Computed values

a-Hf0.5Zr0.5O2/a-SiO2 stack, Zr atom (bonded to 6 O at 1.96 to 2.52 Å; 1.8 Å from the defect's centre; 2.3 Å into the amorphous Hf0.5Zr0.5O2 from the interface) at an O vacancy (charge +2; 2.7 Å into the amorphous Hf0.5Zr0.5O2 from the interface) in a stack by HSE06 ΔSCF (remark: atoms' shifts narrowly missed their lab check; one small model of the interface; includes a wider rearrangement of the stack; atoms move off their sites) -> Zr 3d CLS vs. the same atom with the defect absent 0.33 eV
monoclinic HfO2, complex formed by a zirconium atom occupying a hafnium lattice site and a sulfur atom occupying an oxygen lattice site, charge +2, on the O site with 3 Hf at 2.04 to 2.14 Å, atom: Zr with 6 O at 2.03 to 2.28 Å and 1 S at 2.50 Å, part of the defect by HSE06 ΔSCF on r²SCAN geometries (remark: such values missed their lab check, which had only other elements) -> Zr 3d core-level binding energy shift relative to substitutional Zr on the Hf site in charge state 0 0.33 eV
a-ZrO2/a-Al2O3 stack, Zr atom (bonded to 6 O at 2.03 to 2.22 Å; 3.3 Å from the defect's centre; 3.7 Å into the amorphous ZrO2 from the interface) at an O vacancy (charge -2; 4.2 Å into the amorphous ZrO2 from the interface) in a stack by PBEsol ΔSCF on HSE06 geometries (remark: atoms' shifts narrowly missed their lab check; one small model of the interface) -> Zr 3d CLS vs. the same atom with the defect absent -1.56 eV, initial-state part of the defect-induced Zr 3d BE shift (same atom, with vs. without the defect) -0.75 eV, core-hole screening contribution to the Zr 3d shift with respect to the same atom in the absence of the defect -0.81 eV